{"compound": "ScPdPt2", "space_group": "P4/mmm", "method": "DFT-r2SCAN", "ρ (I ∥ a) at 300 K [micro-ohm cm]": 15, "resistivity ρc at T = 300 K [micro-ohm cm]": 18}
{"compound": "Al9Si2O16(BO3)", "space_group": "Cm", "method": "DFT-r2SCAN", "remark": "signs depend on the cell's orientation", "ionic contribution to the clamped EO tensor element r11 [pm/V]": -0.38, "ionic contribution to the clamped EO tensor element r33 [pm/V]": -0.29, "ionic contribution to the clamped EO tensor element r31 [pm/V]": -0.20, "ionic contribution to the clamped EO tensor element r62 [pm/V]": -0.12, "ionic contribution to the clamped EO tensor element r42 [pm/V]": -0.10, "ionic contribution to the clamped EO tensor element r13 [pm/V]": -0.16}